formula; space group; case; method; remark; result
YMo(BO3)2; R-3; -; r²SCAN; -; calculated minimum vertical gap between the valence and conduction bands 2.63 eV
CuBeSi3As5; P1; -; r²SCAN; -; formation energy from the elements -0.17 eV/atom
ZrTi3; P6/mmm; (40-41)-oriented surface; r²SCAN; -; surface energy γ 1.87 J m⁻²
LiZr3Co3SnBi2; P3m1; -; r²SCAN+rVV10; -; calculated VBM–CBM gap 0.99 eV
KInThCl6; P-62c; -; HSE06; -; calculated VBM–CBM gap 3.61 eV
HgSiF6; R-3; -; HSE06; or more; "minimum vertical separation between the two lowest conduction bands near the CBM (HSE06) 3 eV; min[E_CB2(k) − E_CB1(k)] for k near the CBM (HSE06, up to 5 eV) 5.00 eV"
Tl3TaS2; R3m; -; rev-vdW-DF2; -; formation energy from the elements -0.60 eV/atom
ZnAl2SnN4; I-42m; temperature: 300, grain: 20; Boltzmann equation in the hybrid HSE06; -; "orientationally averaged κph at T = 300 K from the BTE with HSE06 force constants 80.65 W/(m K); phonon thermal conductivity κph in the direction where it is lowest, from the Boltzmann equation with HSE06 at 300 K 65.03 W/(m K); κL anisotropy (max/min) at 300 K from the HSE06 phonon BTE 1.36; phonon ⟨Γ/ω⟩ at 300 K (HSE06, BTE) 0.50 %; wave-like tunneling fraction of κL at 300 K from the Boltzmann transport equation with HSE06 0.20 %; isotropically averaged κph for 20 nm grains at 300 K at the HSE06 level 11.5 W/(m K)"